At the r2SCAN meta-GGA level, V4AlC2S (P-6m2, no. 187) shows a C11 of 357 GPa, a C12 of 82.3 GPa, a C13 of 128 GPa, a C33 of 333 GPa and a C44 of 156 GPa.
At the r2SCAN meta-GGA level, V6CoAu (Pm-3, no. 200) shows a C11 of 352 GPa, a C12 of 88.1 GPa and a C44 of 76.8 GPa.
At the r2SCAN meta-GGA level, Pb8Te (I4/mmm, no. 139) (remark: elastically unstable) shows a C11 of 40.5 GPa, a C12 of 44.1 GPa, a C13 of 39.5 GPa, a C33 of 51.6 GPa, a C44 of 4.4 GPa and a C66 of -2.7 GPa.
According to r2SCAN+rVV10, C9H17NO6 (P21) has a C44 of 5.1 GPa, a C55 of 18.2 GPa, a C66 of 9.2 GPa, a C15 of 7.6 GPa, a C25 of -2.4 GPa and a C35 of 17.8 GPa.